{"formula": "IrAsSe", "sg": "Pca21", "xc": "DFT (r2SCAN)", "mean phonon frequency (Ir) [cm-1]": 157, "mean phonon frequency (As) [cm-1]": 232, "mean phonon frequency (Se) [cm-1]": 213}
{"formula": "MoMg3N3", "sg": "Cmcm", "xc": "DFT (r2SCAN)", "mean phonon frequency [cm-1]": 364, "Debye temperature of the mean phonon frequency [K]": 698, "widest phonon gap [cm-1]": 46, "zero point energy [meV/atom]": 67.6, "isochoric specific heat at 298 K [J/(g K)]": 0.634}
{"formula": "GaTeCl", "sg": "Pnnm", "xc": "r2SCAN+rVV10", "mean phonon frequency (Ga) [cm-1]": 172, "mean phonon frequency (Te) [cm-1]": 115, "mean phonon frequency (Cl) [cm-1]": 158}
{"formula": "YBaSe2F", "sg": "P4/mmm", "xc": "r2SCAN+rVV10", "mean phonon frequency (Ba) [cm-1]": 61, "mean phonon frequency (Y) [cm-1]": 175, "mean phonon frequency (Se) [cm-1]": 118, "mean phonon frequency (F) [cm-1]": 233}
{"formula": "Y6AsO12", "sg": "R-3", "xc": "DFT (r2SCAN)", "mean phonon frequency [cm-1]": 325, "Debye temperature of the mean phonon frequency [K]": 623, "widest phonon gap [cm-1]": 30, "zero point energy [meV/atom]": 60.4, "isochoric specific heat at 298 K [J/(g K)]": 0.474}
{"formula": "VHf2Ba3O9", "sg": "C2/m", "xc": "r2SCAN+U", "mean phonon frequency (Ba) [cm-1]": 111, "mean phonon frequency (Hf) [cm-1]": 165, "mean phonon frequency (V) [cm-1]": 295, "mean phonon frequency (O) [cm-1]": 384}
{"formula": "CrPSeS3", "sg": "C2/m", "xc": "r2SCAN+rVV10", "mean phonon frequency (Cr) [cm-1]": 232, "mean phonon frequency (P) [cm-1]": 391, "mean phonon frequency (Se) [cm-1]": 156, "mean phonon frequency (S) [cm-1]": 259}
{"formula": "Si2TeSe3", "sg": "Cm", "xc": "r2SCAN+rVV10", "mean phonon frequency (Si) [cm-1]": 356, "mean phonon frequency (Te) [cm-1]": 99, "mean phonon frequency (Se) [cm-1]": 138}
{"formula": "SnCr4S8", "sg": "F-43m", "xc": "DFT (r2SCAN)", "mean phonon frequency (Cr) [cm-1]": 229, "mean phonon frequency (Sn) [cm-1]": 146, "mean phonon frequency (S) [cm-1]": 264}
{"formula": "T′-La2CuO4", "sg": "I4/mmm", "xc": "DFT (r2SCAN)", "mean phonon frequency (La) [cm-1]": 146, "mean phonon frequency (Cu) [cm-1]": 195, "mean phonon frequency (O) [cm-1]": 348}
{"formula": "PrPt3B", "sg": "P4mm", "xc": "DFT (r2SCAN)", "mean phonon frequency (Pr) [cm-1]": 116, "mean phonon frequency (Pt) [cm-1]": 111, "mean phonon frequency (B) [cm-1]": 447}
{"formula": "Zn5SeS4", "sg": "I-4m2", "xc": "DFT (r2SCAN)", "mean phonon frequency (Zn) [cm-1]": 150, "mean phonon frequency (Se) [cm-1]": 167, "mean phonon frequency (S) [cm-1]": 273}
{"formula": "Ir2Ba5O10", "sg": "C2221", "xc": "DFT (r2SCAN)", "mean phonon frequency (Ba) [cm-1]": 96, "mean phonon frequency (Ir) [cm-1]": 179, "mean phonon frequency (O) [cm-1]": 360}
{"formula": "La2O(CN2)2", "sg": "C2/c", "xc": "DFT (r2SCAN)", "mean phonon frequency (La) [cm-1]": 128, "mean phonon frequency (C) [cm-1]": 860, "mean phonon frequency (O) [cm-1]": 346, "mean phonon frequency (N) [cm-1]": 552}
{"formula": "VSe5", "sg": "Cmcm", "xc": "r2SCAN+rVV10", "mean phonon frequency [cm-1]": 161, "Debye temperature of the mean phonon frequency [K]": 310, "widest phonon gap [cm-1]": 31, "zero point energy [meV/atom]": 30.0, "isochoric specific heat at 298 K [J/(g K)]": 0.316}
{"formula": "CrCaLiF6", "sg": "P-31c", "xc": "r2SCAN+U", "mean phonon frequency (Li) [cm-1]": 361, "mean phonon frequency (Ca) [cm-1]": 224, "mean phonon frequency (Cr) [cm-1]": 345, "mean phonon frequency (F) [cm-1]": 300}
{"formula": "GaSnO(BO3)", "sg": "Pnma", "xc": "DFT (r2SCAN)", "mean phonon frequency (Ga) [cm-1]": 235, "mean phonon frequency (Sn) [cm-1]": 132, "mean phonon frequency (B) [cm-1]": 892, "mean phonon frequency (O) [cm-1]": 503}
{"formula": "potassium nitrate phase IV", "xc": "DFT (r2SCAN)", "mean phonon frequency (K) [cm-1]": 117, "mean phonon frequency (N) [cm-1]": 934, "mean phonon frequency (O) [cm-1]": 448}
{"formula": "TmSO5H", "sg": "P21/c", "xc": "DFT (r2SCAN)", "mean phonon frequency (Tm) [cm-1]": 131, "mean phonon frequency (H) [cm-1]": 1679, "mean phonon frequency (S) [cm-1]": 703, "mean phonon frequency (O) [cm-1]": 508}
{"formula": "L12 TiZn3", "sg": "Pm-3m", "xc": "DFT (r2SCAN)", "mean phonon frequency (Ti) [cm-1]": 227, "mean phonon frequency (Zn) [cm-1]": 140}
{"formula": "Sn2MnY6S14", "sg": "P3", "xc": "DFT (r2SCAN)", "mean phonon frequency (Y) [cm-1]": 133, "mean phonon frequency (Mn) [cm-1]": 146, "mean phonon frequency (Sn) [cm-1]": 148, "mean phonon frequency (S) [cm-1]": 235}
{"formula": "AgScGe", "sg": "P-62m", "xc": "DFT (r2SCAN)", "mean phonon frequency (Sc) [cm-1]": 185, "mean phonon frequency (Ag) [cm-1]": 111, "mean phonon frequency (Ge) [cm-1]": 167}
{"formula": "Ga2Ag2GeO6", "sg": "C2/m", "xc": "DFT (r2SCAN)", "mean phonon frequency (Ag) [cm-1]": 115, "mean phonon frequency (Ga) [cm-1]": 236, "mean phonon frequency (Ge) [cm-1]": 280, "mean phonon frequency (O) [cm-1]": 488}
{"formula": "Pt2NiSe6", "sg": "C2/m", "xc": "r2SCAN+rVV10", "mean phonon frequency [cm-1]": 171, "Debye temperature of the mean phonon frequency [K]": 328, "widest phonon gap [cm-1]": 31, "zero point energy [meV/atom]": 31.8, "isochoric specific heat at 298 K [J/(g K)]": 0.228}